| crystal | space group | observed | theory | remark | result |
|---|---|---|---|---|---|
| Ni2NbO5 | P-1 | - | r2SCAN+U | - | volume 11.3 Å³ per atom |
| monoclinic MnAl₄O₈ (manganese aluminum oxide) | P2₁/c, no. 14 | - | HSE06 | - | volume 8.6 Å³ per atom |
| orthorhombic YRhZnSi (yttrium rhodium zinc silicide) | Pna2₁, no. 33 | - | r²SCAN | - | volume 17.1 Å³ per atom |
| tetragonal CsGe (cesium germanide) | I4₁/acd, no. 142 | CsGe (cubic, P-43n): density 4.28 g/cm³ | HSEsol | - | computed least direct gap 1.40 eV; computed band gap with spin-orbit coupling 1.40 eV; density 4.58 g/cm³; energy above competing phases 12 meV/atom |
| RuSi2O6 | P42/mnm | - | r²SCAN | - | net moment 0.00 μB per atom |
| orthorhombic AsScTe | Pnma, no. 62 | - | r2SCAN+rVV10 | - | net moment 0.00 μB per atom |
| WRe3C4 | P-6m2 | - | r²SCAN | - | density 16.26 g/cm³; energy above competing phases 225 meV/atom; cohesive energy 7.50 eV/atom; states at Fermi level 0.27 per eV per atom |
| triclinic Lu₄FeVO₁₀ (lutetium iron vanadium oxide) | P1, no. 1 | - | r2SCAN+U | - | density 8.33 g/cm³ |
| BaRe2O7 | C2/c | - | r²SCAN | - | density 8.22 g/cm³; energy above competing phases 70 meV/atom; cohesive energy 5.75 eV/atom |
| Fe4Co3Al | P4/mbm | - | r²SCAN | - | volume 11.5 Å³ per atom |
| monoclinic FeInIrS₅ (iron indium iridium sulfide) | C2/m, no. 12 | - | HSE06+D3 | - | computed least direct gap 2.11 eV; density 5.65 g/cm³ |
| Ru(0001) surface | - | - | PET-MAD, on structures that it relaxed and DFT didn't | on (0001) | barrier to splitting adsorbed H2 by a learned potential, which relaxed the structures 0.02 eV; transition-state energy for splitting H2 by a learned potential, which relaxed the structures -0.22 eV; energy of H2's fragments side by side by a learned potential, which relaxed the structures -0.93 eV |